Simulation summary

When KSbO2 (space group C2/c) (gap: HSE06, wavelength: 589, thickness: 500) is calculated with an independent-particle absorption spectrum (r²SCAN, shifted to HSE06's gap), the calculated optical absorption edge minus bandgap is 0.60 eV, the variation of the optical absorption onset with polarisation is 0.76 eV, the α at λ = 589 nm is 0.00 per μm, the theoretical maximum solar cell efficiency for a film 500 nm thick is 2.8 %, the real part of the complex refractive index at 589 nm is 2.02 and the Δn at 589 nm is 0.219.
When KHBr₄ (space group Cm, No. 8) is calculated with r2SCAN, the density ρ is 3.31 g cm⁻³ and the crystal binding energy relative to isolated atoms is 2.17 eV per atom.
When BeLiPO₄ (space group Pnn2, No. 34) is calculated with r²SCAN+rVV10, the volume per atom is 11.1 A^3/atom.
We ran PBEsol on RhHg2 (space group P4/mmm) and found that its electrical resistivity anisotropy ratio (max/min) is 1.72, its electron-phonon resistivity at room temperature along the direction of highest conductivity is 4.36 uOhm cm, its electrical resistivity of a square nanowire 8 nm wide at room temperature is 20.1 uOhm cm, its Drude relaxation time at room temperature is 33.6 fs, its plasma frequency (PBEsol) is 5.36 eV and its phonon contribution to the electrical resistivity at 77 K (Ziman formula) is 1.04 uOhm cm.
We ran r2SCAN on La₄O₄Se₃ (space group Amm2, No. 38) and found that its electronic dielectric constant is 7.14, its lowest optical phonon frequency at Γ is 42 cm^-1, its max. Gamma-point phonon frequency (incl. LO/TO splitting) is 508 cm^-1 and its mean polar phonon frequency is 72 cm^-1.
When CdMgRb₂I₆ (space group Fm3̄m, No. 225) (start: r²SCAN) is calculated with GW (G0W0 from r²SCAN), the calculated E_g is 2.38 eV.
We ran HSE06 on scheelite VErO₄ (remark: 4f levels left out) and found that its calculated E_g is 4.27 eV.
We ran r2SCAN on GaBaH₅ (space group F4̄3m, No. 216) and found that its magnetization M is 0.00 μB per atom.
When CrCeF₆ (space group R3̄, No. 148) is calculated with r²SCAN+U, the largest local moment is 2.39 μ_B, the volume magnetization μ_0M is 0.00 T and the energy gain of the FM state over the most stable alternative spin configuration is -1 meV per magnetic atom.
When Au₂Mo (space group P6/mmm, No. 191) is calculated with r2SCAN, the largest local moment is 1.79 μ_B, the volume magnetization μ_0M is 0.00 T, the spin polarization ratio at the Fermi energy (absolute value) is 0.0 % and the energy gain of the FM state over the most stable alternative spin configuration is -99.5 meV per magnetic atom.
When Li₂KBr₃ (space group Cmc2₁, No. 36) is calculated with r2SCAN, the volume per atom is 30.5 A^3/atom.
We ran r²SCAN+D4 on AuICl₂ (space group P3₁21, No. 152) and found that its density ρ is 4.78 g cm⁻³.